Simulation summary

crystal & space group & case & theory & result \\
\hline
CoNi$_3$Si$_8$ & C2/m, monoclinic & uniaxially strained by +1.5% along [010] & PBE & density of states within about 0.4 eV of the Fermi level 0.196 states/eV per atom \\
SrPbTi$_2$O$_6$ & P4/mmm, tetragonal & biaxially strained by +2.25% in the (001) plane, cell otherwise fixed & PBEsol & energy relative to the unstrained cell 15.64 meV/atom; mean in-plane stress, positive in tension 8.809 GPa \\
AuSbO$_2$ & P4mm, tetragonal & - & HSEsol & computed smallest direct gap 1.587 eV \\
GaTe & - & 2D sheet & PBE+D3 & computed smallest direct gap 1.456 eV \\